DFT results

Crystal & Space group & Theory & Remark & Magnetic moment [μB/atom] \\
\hline
Cr(SeO4)F & P4/n & r2SCAN+U & - & 0.00 \\
CsSn2O3F3 & F-43m & r2SCAN meta-GGA & - & 0.00 \\
ordered CuI0.25Br0.75 & Amm2 & r2SCAN+rVV10 & - & 0.00 \\
LuKTe2 & R-3m & DFT (PBE) & - & 0.00 \\
NbSe2Br2 & C2/m & vdW-DF-cx & - & 0.00 \\
FeMn2Cl6 & P42/mnm & r2SCAN+U & - & 0.00 \\
Ga5Ti4Li & P4/m & r2SCAN meta-GGA & - & 0.00 \\
CsLuSe2 & P63/mmc & HSEsol & - & 0.00 \\
Fe3CoSe4 & P-42m & r2SCAN meta-GGA & - & 0.12 \\
UO2(OH)2·2H2O & P21/c & r2SCAN+rVV10 & - & 0.00 \\
CrNa2O3 & Cmc21 & r2SCAN+U & the magnetic order is undecided & 0.33 \\
SnZrTl2S4 & C2/c & r2SCAN+rVV10 & - & 0.00 \\
MoCoB & Pnma & DFT (PBEsol) & - & 0.00 \\
ZrLuNS2 & P4/nmm & HSE06 hybrid DFT & - & 0.00 \\
CsBrF4 & I4/mcm & DFT (PBE) & - & 0.00 \\
Cs3BP2 & Immm & r2SCAN+rVV10 & - & 0.00 \\